Simulation summary

r²SCAN gives CsK2F3 in P-3m1 a min. optical phonon freq. at Γ (imag. as negative) of 61.24 cm⁻¹, a lattice thermal conductivity (κxx + κyy + κzz)/3 at 300 K of 1.535 W m-1 K-1, a κph(300 K) perpendicular to the c axis of 1.704 W m-1 K-1, a κph ∥ c at 300 K of 1.198 W m-1 K-1 and a lattice thermal conductivity (κxx + κyy + κzz)/3 at 300 K with one isotope per element of 1.537 W m-1 K-1.
PET-MAD-S 1.6 (machine-learned potential) gives ordered Si1.5Ge0.5C3 in Cm (+0.75% equibiaxial strain in (100)) a min. optical phonon freq. at Γ (imag. as negative) of 182.3 cm⁻¹.
r²SCAN predicts that LN-type ZnTiO3 (uniaxial ε_[0001] = -4.5%, ε⊥ = 0) has a min. optical phonon freq. at Γ (imag. as negative) of 134.1 cm⁻¹, an average high-frequency dielectric constant of 5.686, a long-wavelength index of refraction (isotropic average) of 2.385 and a Δn (ne − no) of -0.154.
PET-OMAD-S+D3(BJ) (machine-learned potential) gives GaBP2 in P3m1 (biaxially strained by +3% in the (0001) plane, cell otherwise fixed) a min. optical phonon freq. at Γ (imag. as negative) of 64.97 cm⁻¹.
GGA-PBEsol gives NaAgZnS2 in P3m1 a min. optical phonon freq. at Γ (imag. as negative) of 35.32 cm⁻¹.
MACE-MPA-0 (machine-learned potential) gives Cs2KCo3Se6 in C2/m a min. optical phonon freq. at Γ (imag. as negative) of 45.28 cm⁻¹.
PET-OMAD-S (machine-learned potential) gives RuAl2 in I4/mmm a min. optical phonon freq. at Γ (imag. as negative) of 235.5 cm⁻¹.
r²SCAN predicts that Ba4PCl5 in Immm has a min. optical phonon freq. at Γ (imag. as negative) of 42.41 cm⁻¹, an average high-frequency dielectric constant of 3.443 and a long-wavelength index of refraction (isotropic average) of 1.856.
GGA-PBEsol gives Ba2ScO3F in P4/nmm (-1.6% [001] uniaxial strain) a min. optical phonon freq. at Γ (imag. as negative) of 44.48 cm⁻¹.
MACE-MPA-0 (machine-learned potential) gives Y2MnFe3Al4C2 in Fmmm a min. optical phonon freq. at Γ (imag. as negative) of 69.56 cm⁻¹.
HSE predicts that Li4OBr2 in I4/mmm (+2.25% [110] uniaxial strain) has a min. optical phonon freq. at Γ (imag. as negative) of 80.02 cm⁻¹.
PET-OMat-S (machine-learned potential) predicts that Sc2InYN4 in C2/m has a min. optical phonon freq. at Γ (imag. as negative) of 113.1 cm⁻¹.
BEEF-vdW predicts that YRuSi in P-6m2 has a min. optical phonon freq. at Γ (imag. as negative) of 110.9 cm⁻¹.
r²SCAN gives LuCoF6 in R-3 (remark: doubtful: the run may have ended in a false, metastable or unconverged electronic or spin state) a min. optical phonon freq. at Γ (imag. as negative) of -539.8 cm⁻¹.
GGA-PBEsol gives VNbC2 in Pmm2 a min. optical phonon freq. at Γ (imag. as negative) of 143.1 cm⁻¹.
SevenNet-l3i5 (machine-learned potential) predicts that In3Ga2As5 in R3m (+1.5% biaxial strain in the (0001) plane) has a min. optical phonon freq. at Γ (imag. as negative) of 34.67 cm⁻¹.